DFT results

| formula | space group | system | theory | remark | result |
|---|---|---|---|---|---|
| a (111) superlattice of perovskite SrTiO3 and CaHfO3 | - | 3 and 1 cation planes in turn, stress-free, space group R3 | DFT (PBEsol) | not checked against measurements | lowest zone-center optical phonon (40-atom cell, no LO-TO splitting) 75 cm-1; highest zone-center optical phonon (40-atom cell, no LO-TO splitting) 837 cm-1 |
| amorphous 2:2:1 indium-gallium-zinc oxide | - | O atom (bonded to 1 In, 1 Ga and 1 Zn; 3.18 Å from the defect) at interstitial H (charge +1; as a hydroxyl; nearest metals Ga at 2.5 Å, Zn at 2.6 Å, In at 2.8 Å, In at 2.8 Å and In at 3.0 Å) | DFT (r2SCAN) | such values missed their lab check; a learned potential made the glass | quadrupole coupling C_Q of ¹⁷O 4.54 MHz; field-gradient asymmetry η 0.24 |
| reaction Ru(PhEt)(chd)* + O* → Ru(chd)* + cyclo[C(CH2CH3)CH(O)CHCHCHCH]* on Ru(10-15) | - | PhEt: ethylbenzene, chd: 1,3-cyclohexadiene | harmonic transition-state theory on r2SCAN+rVV10//rev-vdW-DF2 | the same calculation in rev-vdW-DF2 missed its lab check on barriers; a bond is so stretched that an adsorbate may be little more than its pieces; the saddle is only one stage's, and another may be higher; the barrier may be far too high, as the path may not begin at the reactant's lowest pose; the path may not begin at the reactant's pose; DFT didn't follow the whole path | log10 of the forward rate constant in s⁻¹ (200 °C, per site at unit coverages) -18.1; log10 of the forward rate constant in s⁻¹ (300 °C, per site at unit coverages) -12.6; log10 of the forward rate constant in s⁻¹ (400 °C, per site at unit coverages) -8.8 |
| H_i defect in amorphous In-Zn oxide, cation ratio In:Zn = 1:1 | - | 162-atom sample no. 5 | DFT (r2SCAN) | a learned potential made the glass; not checked against measurements | mean energy over all O sites, relative to the most stable form found (charge +1) 0.91 eV; standard deviation of the energy over all O sites (charge +1) 0.34 eV |
| clean tungsten (110) surface | - | inhibitor layer of p-toluidine (bound by toluidine → C7H8N* + ½ H2), 1.48 nm² cell | rev-vdW-DF2//r2SCAN+rVV10 | r2SCAN+rVV10 missed its lab check on layers' densities and losses | reaction energy per added molecule (from 0 to 0.7 per nm²) -3.09 eV; reaction energy per added molecule (from 0.7 to 1.3 per nm²) -2.96 eV; reaction energy per added molecule (from 1.3 to 2 per nm²) -1.73 eV; reaction energy per added molecule (from 2 to 2.7 per nm²) 0.98 eV |
| bare TiN (100) substrate | - | C atom (bonded to H, O and 2 C) of intact adsorbed iPrOH, coverage 0.86 per nm² | PBEsol ΔSCF on r2SCAN+rVV10 geometries | its lab check passed, but had no case like this; the hole is probably overscreened in this small cell | core-level C 1s binding energy (from the Fermi level, calibrated to one measured line) 287.88 eV |
| SiC (carborundum) | F-43m | in shear on (111) along [11-2], other stresses relaxed | DFT (r2SCAN) | - | true shear stress (at 42% shear strain) 33.0 GPa; true shear stress (at 45.5% shear strain) 33.1 GPa; true shear stress (at 49% shear strain) 32.6 GPa; true shear stress (at 52.5% shear strain) 29.4 GPa |
| the gas-phase dissociative electron attachment e⁻ + SnBr3I → SnBr3⁻ + I | - | - | PBE0-D3(BJ)//ωB97X-D3(BJ) | not checked against measurements | thermochemical threshold energy at 0 K -1.58 eV |
| the gas-phase dissociative ionization e⁻ + Co(MeCp)(CO)2 → Co(CO)2⁺ + MeCp + 2 e⁻ | - | - | B2GP-PLYP-D3(BJ)//ωB97X-D3(BJ) | not checked against measurements | thermochemical threshold energy at 0 K 11.61 eV |
| borophosphosilicate glass with three B and two P to 14 Si (modelled as Si28B6P4O75) | - | one He atom, at one cell's lowest site, centred 2.98 Å from the nearest atom of the undisturbed glass, closest contact He to O 2.98 Å, at rest | r2SCAN+rVV10 | the glass is a bond-switching model | harmonic wavenumber of the guest with the glass held still (highest mode) 110 cm-1 |
| Pca2_1 HfO₂ (011) slab in vacuum (8 cation layers) | - | polar axis c, with 3 H2O taken up on each face per 37 Å² cell | r2SCAN+rVV10 | not checked against measurements | mean bond length in cation layer 1 (counted from the polarization's positive face) 2.117 Å; mean bond length in cation layer 2 (counted from the polarization's positive face) 2.127 Å; mean bond length in cation layer 3 (counted from the polarization's positive face) 2.121 Å; mean bond length in cation layer 4 (counted from the polarization's positive face) 2.118 Å; mean bond length in cation layer 5 (counted from the polarization's positive face) 2.116 Å; mean bond length in cation layer 6 (counted from the polarization's positive face) 2.123 Å |
| gas-phase reaction Se(OMe)2 + H2O → Se(OH)(OMe) + MeOH | - | - | PBE0-D3(BJ) | not checked against measurements | reaction enthalpy at 298 K 12.5 kJ/mol; reaction entropy at 298 K and 1 bar 21 J/(mol K) |